formula; symmetry; system; functional; cleaving energy [J/m2]
monoclinic BiSbSeTe2; No. 12; freestanding sheet, 2 layers thick; PET-OMAD-S+D3(BJ) (machine-learned potential); 0.70
CdI2-type magnesium bromide; No. 164; freestanding sheet, 4 layers thick; PET-OMat-S+D3(BJ) (machine-learned potential); 0.22
trigonal ZrSSe; No. 156; freestanding sheet, 2 layers thick; LDA; 0.27
monoclinic Bi4SSe5; No. 12; freestanding sheet, 1L nanosheet; PET-OMat-S+D3(BJ) (machine-learned potential); 0.34